DFT results

Crystal & System & Functional & Remark & Peak cross-section of the O K-edge absorption (1st of 2 peaks) [Mb] & Peak cross-section of the O K-edge absorption (2nd of 2 peaks) [Mb] \\
\hline
underdense amorphous InGaZnO4 of density 5.24 g/cm³ & O atom (neighbours Ga at 1.81 Å (which has 4 O), Zn at 1.89 Å (3 O), In at 2.08 Å (5 O)), defect-free, quenched sample 4, 1 eV broadening, energy scale calibrated to ZnO's measured peak & r2SCAN with half a core hole & not checked against measurements; a learned potential made the glass & 1.11 & 1.24 \\